Simulation summary

Compound & Symmetry & Theory & Result \\
\hline
Ti2PtN & R-3m & DFT (r2SCAN) & states at the Fermi level per eV per atom of its element (Ti 3d) 0.72; states at the Fermi level per eV per atom of its element (Pt 5d) 0.32; states at the Fermi level per eV per atom of its element (N 2p) 0.051 \\
LiV$_{5}$Cl$_{12}$ & C2/m & r²SCAN+U+rVV10 & states at the Fermi level per eV per atom of its element (V 3d) 1.12; states at the Fermi level per eV per atom of its element (Cl 3p) 0.060 \\
TiCuGe$_{2}$ & P4/nmm & DFT (r2SCAN) & states at the Fermi level per eV per atom of its element (Ti 3d) 1.18; states at the Fermi level per eV per atom of its element (Cu 3d) 0.15; states at the Fermi level per eV per atom of its element (Ge 4s) 0.021; states at the Fermi level per eV per atom of its element (Ge 4p) 0.25 \\
La$_{2}$Mg$_{4}$NiIr & Amm2 & DFT (r2SCAN) & states at the Fermi level per eV per atom of its element (La 5d) 0.99; states at the Fermi level per eV per atom of its element (La 4f) 0.13; states at the Fermi level per eV per atom of its element (Ni 3d) 0.41; states at the Fermi level per eV per atom of its element (Ir 5d) 0.37 \\
Hf$_{6}$MoZn$_{5}$ & Cmmm & DFT (r2SCAN) & states at the Fermi level per eV per atom of its element (Hf 5d) 0.95; states at the Fermi level per eV per atom of its element (Mo 4d) 0.24; states at the Fermi level per eV per atom of its element (Zn 3d) 0.017 \\
Ni$_{3}$Pd$_{2}$In$_{8}$ & Cmmm & DFT (r2SCAN) & states at the Fermi level per eV per atom of its element (Ni 3d) 0.59; states at the Fermi level per eV per atom of its element (Pd 4d) 0.18; states at the Fermi level per eV per atom of its element (In 5s) 0.075; states at the Fermi level per eV per atom of its element (In 5p) 0.32 \\
Zr$_{3}$Rh$_{2}$PdZnIn$_{2}$ & Amm2 & DFT (r2SCAN) & states at the Fermi level per eV per atom of its element (Zr 4d) 0.88; states at the Fermi level per eV per atom of its element (Rh 4d) 0.43; states at the Fermi level per eV per atom of its element (Pd 4d) 0.21; states at the Fermi level per eV per atom of its element (Zn 3d) 0.010; states at the Fermi level per eV per atom of its element (In 5s) 0.033; states at the Fermi level per eV per atom of its element (In 5p) 0.62 \\
Sc$_{2}$PdSe & Cmcm & DFT (r2SCAN) & states at the Fermi level per eV per atom of its element (Sc 3d) 0.94; states at the Fermi level per eV per atom of its element (Pd 4d) 0.14; states at the Fermi level per eV per atom of its element (Se 4p) 0.071 \\
Fe2Pd5Pt4 & P2/m & DFT (r2SCAN) & states at the Fermi level per eV per atom of its element (Fe 3d) 0.70; states at the Fermi level per eV per atom of its element (Pd 4d) 0.88; states at the Fermi level per eV per atom of its element (Pt 5d) 0.71 \\
Y$_{4}$SnBi$_{3}$ & Pm-3m & r²SCAN+rVV10 & states at the Fermi level per eV per atom of its element (Y 4d) 0.23; states at the Fermi level per eV per atom of its element (Sn 5s) 0.007; states at the Fermi level per eV per atom of its element (Sn 5p) 0.79; states at the Fermi level per eV per atom of its element (Bi 6s) 0.002; states at the Fermi level per eV per atom of its element (Bi 6p) 0.15 \\
Sc$_{3}$Rh$_{2}$ & P4/mmm & DFT (r2SCAN) & states at the Fermi level per eV per atom of its element (Sc 3d) 0.45; states at the Fermi level per eV per atom of its element (Rh 4d) 0.25 \\
Ca2LaPt & Cmcm & DFT (r2SCAN) & states at the Fermi level per eV per atom of its element (Ca 3d) 0.52; states at the Fermi level per eV per atom of its element (La 5d) 1.61; states at the Fermi level per eV per atom of its element (La 4f) 0.10; states at the Fermi level per eV per atom of its element (Pt 5d) 0.12 \\